First-principles data

- F6 Ni2 Rb1 (Fd-3m): r2SCAN+U mean Bader charge on rubidium atoms 0.94 e, mean Bader charge on nickel atoms 1.63 e, mean Bader charge on fluorine atoms -0.70 e
- Cu3 La1 Zn2 (Cmmm): r²SCAN mean Bader charge on lanthanum atoms 1.42 e, mean Bader charge on copper atoms -0.37 e, mean Bader charge on zinc atoms -0.16 e
- C4H8BNaO4 (C2/c): r2SCAN+rVV10 mean Bader charge on sodium atoms 0.89 e, mean Bader charge on hydrogen atoms 0.01 e, mean Bader charge on boron atoms 2.41 e, mean Bader charge on carbon atoms 0.51 e, mean Bader charge on oxygen atoms -1.37 e
- CuInZrTe3 (Pnma): r2SCAN+rVV10 mean Bader charge on copper atoms 0.14 e, mean Bader charge on indium atoms 0.61 e, mean Bader charge on zirconium atoms 1.74 e, mean Bader charge on tellurium atoms -0.83 e
- Tl3AcSc2Se6 (C2/m): r2SCAN+rVV10 mean Bader charge on thallium atoms 0.56 e, mean Bader charge on scandium atoms 1.81 e, mean Bader charge on actinium atoms 1.98 e, mean Bader charge on selenium atoms -1.21 e
- Ag1 Al2 Br8 Rb1 (P-3): r2SCAN+rVV10 mean Bader charge on rubidium atoms 0.89 e, mean Bader charge on silver atoms 0.56 e, mean Bader charge on aluminum atoms 2.36 e, mean Bader charge on bromine atoms -0.77 e
- Eu1 N3 Re1 (C2/c): r²SCAN mean Bader charge on europium atoms 1.72 e, mean Bader charge on rhenium atoms 2.24 e, mean Bader charge on nitrogen atoms -1.32 e
- C12H24CoN18O10 (P-1): r2SCAN+rVV10 mean Bader charge on cobalt atoms 1.50 e, mean Bader charge on carbon atoms 1.74 e, mean Bader charge on oxygen atoms -1.26 e, mean Bader charge on nitrogen atoms -1.37 e, mean Bader charge on hydrogen atoms 0.62 e
- Ba1 F6 Hg1 Pd1 (C2): r²SCAN mean Bader charge on barium atoms 1.78 e, mean Bader charge on mercury atoms 1.16 e, mean Bader charge on palladium atoms 1.13 e, mean Bader charge on fluorine atoms -0.68 e
- Cu1 Ni15 Zn4 (P4/mmm): r²SCAN mean Bader charge on nickel atoms -0.09 e, mean Bader charge on copper atoms 0.05 e, mean Bader charge on zinc atoms 0.32 e
- Fe1 Mn2 Sn1 (Imm2): r²SCAN mean Bader charge on manganese atoms 0.29 e, mean Bader charge on iron atoms -0.11 e, mean Bader charge on tin atoms -0.48 e
- C3 Hf2 Zr1 (P-3m1): r²SCAN mean Bader charge on hafnium atoms 2.06 e, mean Bader charge on zirconium atoms 2.01 e, mean Bader charge on carbon atoms -2.04 e